Computed values

| Formula | Symmetry | Case | Functional | Remark | Result |
|---|---|---|---|---|---|
| monoclinic W2STe3 | Pm | nanosheet, 2L | r²SCAN+D3(BJ) | - | mean density of states in a window of roughly ±0.2 eV centred on E_F 0.151 states/eV per atom |
| cubic CuZnAs (110) | F-43m | 6.1 Å thick film | r²SCAN | - | mean density of states in a window of roughly ±0.2 eV centred on E_F 0.191 states/eV per atom |
| NiAu3 | P4/mmm | (110) surface, 8.2 Å film | r²SCAN | doubtful | mean density of states in a window of roughly ±0.2 eV centred on E_F 0.983 states/eV per atom |
| La2Sc2Sb2P | I4/mmm | (100) surface, 4.8 Å film | r²SCAN | - | mean density of states in a window of roughly ±0.2 eV centred on E_F 1.161 states/eV per atom |
| tetragonal LaNiCuSi2 (100) | P4/nmm | 4.1 Å thick film | r²SCAN+rVV10 | - | mean density of states in a window of roughly ±0.2 eV centred on E_F 0.390 states/eV per atom |
| tetragonal In4SbTe3 (100) | I4/mmm | 6.1 Å thick film | r²SCAN | - | mean density of states in a window of roughly ±0.2 eV centred on E_F 0.270 states/eV per atom |
| hexagonal Ti4GaAlN2 (11-20) | P-6m2 | 4.5 Å thick film | r²SCAN | - | mean density of states in a window of roughly ±0.2 eV centred on E_F 0.482 states/eV per atom |
| monoclinic TaNbGe4 (110) | C2/m | 9.4 Å thick film | PBEsol+SOC | - | mean density of states in a window of roughly ±0.2 eV centred on E_F 0.571 states/eV per atom |
| LaAu2ZnAl2 | P-3m1 | (11-20) surface, 6.6 Å film | r²SCAN+SOC | - | mean density of states in a window of roughly ±0.2 eV centred on E_F 0.576 states/eV per atom |
| cubic Ti2CrIr (110) | Fm-3m | 4.3 Å thick film | HSE06 | - | mean density of states in a window of roughly ±0.2 eV centred on E_F 0.540 states/eV per atom; electron spin polarization in an energy window around E_F 9.69 %; highest spin moment of any atom 3.824 Bohr magnetons |
| orthorhombic BaAu | Pnma | - | optB88-vdW | - | mean density of states in a window of roughly ±0.2 eV centred on E_F 0.613 states/eV per atom |
| tetragonal SrMgAgSn2 (100) | I-4m2 | 11.5 Å thick film | PBEsol | - | mean density of states in a window of roughly ±0.2 eV centred on E_F 0.323 states/eV per atom |
| orthorhombic Sr3Al2Sn2 (100) | Immm | 6.7 Å thick film | rev-vdW-DF2 | - | mean density of states in a window of roughly ±0.2 eV centred on E_F 0.796 states/eV per atom |
| rhombohedral BaIrGa2 | R-3m | - | r²SCAN | - | mean density of states in a window of roughly ±0.2 eV centred on E_F 0.645 states/eV per atom; Fermi-surface average of v_F 5.278 10⁵ m/s |
| monoclinic HfMoSn2Se8 | C2/m | nanosheet, 2L | r²SCAN+rVV10 | not the ground state | mean density of states in a window of roughly ±0.2 eV centred on E_F 0.315 states/eV per atom; electron spin polarization in an energy window around E_F 61.09 %; highest spin moment of any atom 1.576 Bohr magnetons |
| Ta5Ga3 | - | slab cut parallel to the (100) plane, about 10 Å thick, with indium in place of the outermost gallium | PBEsol | - | mean density of states in a window of roughly ±0.2 eV centred on E_F 0.792 states/eV per atom |